* (100) orthorhombic PtSbSe surface (space group Pmn21, orthorhombic), 10.2 Å thick film: HSE06 calculated band gap 0.00 eV